Computed values

crystal, symmetry, case, method, remark, result
3R-WS2, R3m, "sheet, 2 layers", SCAN, doubtful, CBM depth below vacuum 4.1 eV
Na2TaNbO6, Fm-3m, -, HSE06@PBE, -, theoretical VBM–CBM gap 3.7 eV